| Crystal | Symmetry | Case | Method | Remark | Result |
|---|---|---|---|---|---|
| Co-Pt-Ni compound Co2PtNi3 | R-3m | (0001) surface, 18.5 Å thin film | hybrid DFT (HSE06) | - | calculated band gap Eg 0.0 eV |
| La5Y3Sb8 (lanthanum yttrium antimonide) | R-3m | Hf_Y, sublattice concentration 1/6 | hybrid DFT (HSE06) | - | calculated HOMO-LUMO energy gap ΔEHL 0.000 eV |
| Ag2CdSiSeTe3 | Cm | (010) surface, 13.1 Å film | DFT-PBEsol | - | EA 4.4 eV |
| divanadium phosphide (V2P) | Pnma | Hf_V (13-fold site), sublattice concentration 1/16 | DFT (r2SCAN) | - | a 6.192 Å; cell parameter along the b axis 3.295 Å; lattice constant c 7.556 Å; average bond length at the dopant site (13 nearest neighbors) 2.807 Å; atomic volume change ΔΩ/Ω0 2.432 % |
| La-Mn-Pt compound La2MnPt9 | P4/mmm | v_Pt^0 (site 2 of 4), supercell of 24 atoms | WC | - | density of electronic states g(E) within roughly 0.4 eV on either side of the Fermi level 0.664 states/eV per atom; spin polarisation near the Fermi level 9.99 %; total spin magnetic moment of the cell 8.693 μB; largest local spin magnetic moment μ_spin 3.997 μB |
| CuF6KNaRb | F-43m | - | DD-RSH-CAM | - | largest local spin magnetic moment μ_spin 1.512 μB |
| Fe-Pd-Co compound FePd4Co4 | C2/m | - | HISS | - | density of electronic states g(E) within roughly 0.4 eV on either side of the Fermi level 0.282 states/eV per atom; spin polarisation near the Fermi level -37.76 %; largest local spin magnetic moment μ_spin 3.502 μB |
| Cu2HfS3 (copper hafnium sulfide) | P21/m | - | optB88-vdW | doubtful | effective mass of electrons 1.03 m_e |
| Sr2PdGa3 | P-6m2 | (11-20) surface, 6.5 Å film | DFT (r2SCAN) | - | surface energy γ 0.9 J/m2 |
| arsenopyrite-type iridium pernitride | - | Er replacing Ir, 1/12 substitution | SevenNet-0 (machine-learned potential) | - | ΔE_sub -4.4 eV |
| MgZnSe2 (magnesium zinc selenide) | Cm | v_Zn^0 (site 1 of 3), 24-atom simulation cell, with respect to the elemental phases | DFT (r2SCAN) | - | E_f 3.9 eV |
| Hg8S6TeSe | Cm | - | DFT (r2SCAN) | - | mean bond length at the Te site for 4-fold coordination 2.782 Å; mean bond length at the Se site for 4-fold coordination 2.678 Å |